DFT results

We ran LAK on r2SCAN geometries on an O atom (bonded to 2 In and 1 Ga; 3.09 Å from the defect) at an O vacancy holding one H (charge -1; as H on metal; the missing O was bonded to 2 In and 1 Ga; nearest metals Ga at 1.7 Å, In at 2.3 Å, In at 2.4 Å, Ga at 3.1 Å and In at 3.2 Å) in amorphous In-Ga-O with In:Ga = 1:1 (remark: such values missed their lab check; a learned potential made the glass; metals trap two of the electrons, and in HSE06 such forms are almost never as stable as charge +1) and found that its quadrupole coupling C_Q of ¹⁷O is 4.56 MHz. When a Mn-on-Ta substitution (MnTa) in Ta2N [#162] (rich limits from the elemental reference phases or the onset of spontaneous vacancy formation, neglecting secondary compound phases) is calculated with PBEsol on r2SCAN geometries (remark: not checked against measurements), the solution energy (Ta-rich, Mn from bulk Mn) is 1.74 eV and the solution energy (N-rich, Mn from bulk Mn) is 0.16 eV. We ran DFT (r2SCAN) on an O atom (bonded to 2 In and 2 Zn at 1.98 to 2.16 Å) in amorphous mixed oxide of indium, gallium and zinc in the atomic proportions 3:1:2 (defect-free quenched configuration #4) (remark: such values missed their lab check; a learned potential made the glass) and found that its quadrupole coupling C_Q of ¹⁷O is -2.65 MHz and its field-gradient asymmetry η is 0.64. When the band of the twist of GeH2 bonded to Ge and Si (one mode per cell) at the reacting site after the step Ge2H6(g) → Ge2H5* + H* (at neighbouring atoms of two dimers in one row (bare Si and bare Si)) on bare silicon (001) surface with a 2×1 reconstruction (A_cell = 2.4 nm²) is calculated with DFT-PBEsol (remark: not checked against measurements; the product may have lower forms), the infrared intensity (per cell, field normal to the surface) is 0.0 km/mol. We ran LC-ωPBE on a •N≡Ga2Al center near the SiO2 interface with polar Al0.25Ga0.75N surfaces (0.8 Å into the Al0.25Ga0.75N from interface 2, the N face, (000-1), of Al0.25Ga0.75N against SiO2, total charge 0, reaction: N• + H2 → N-H + H) (remark: one path at one site in one model; not checked against measurements) and found that its reverse barrier is 0.89 eV. We ran DFT-PBEsol on an interstitial N atom at the commensurate interface between the Si-terminated (111) surfaces of NiSi2 and 3C-SiC (one impurity atom per 1.13 nm², near-coincidence match of 9:13 surface cells, in-plane rotation 13.9°, misfit accommodated by straining SiC 2.9% and 2.9%) (remark: the same calculation in r2SCAN missed its lab check; an idealized interface, with no sites tried inside the SiC; the conductor would break within itself first; includes a transfer of charge that parted faces wouldn't have) and found that its Rice-Wang change in the work of separation per solute atom (negative if embrittling) (solute on the SiC fracture surface) is -1.13 eV. We ran harmonic transition-state theory on rev-vdW-DF2 on the reaction Ir(acac)(CO)2* → Ir(acac)(CO)* + CO* on Ir(211) (acac: acetylacetonate) (remark: this method missed its lab check on barriers) and found that its log10 of the forward rate constant in s⁻¹ (200 °C) is 12.5, its log10 of the forward rate constant in s⁻¹ (300 °C) is 12.6, its log10 of the forward rate constant in s⁻¹ (400 °C) is 12.6, its log10 of the backward rate constant in s⁻¹ (300 °C, per site at unit coverages) is 7.7 and its log10 of the reaction probability per collision from the gas (300 °C) is 0.0. When atomic oxygen adsorbed on molybdenum (110) with CO preadsorbed at 10.7 per nm² (lateral cell area: 1.12 nm²) is calculated with RPBE//rev-vdW-DF2 (remark: the same calculation in rev-vdW-DF2 missed its lab check on clean surfaces), the formation energy (against H2O(g) and H2(g)) is -0.33 eV and the change in adsorption energy from the clean surface (positive if weaker) is 1.08 eV.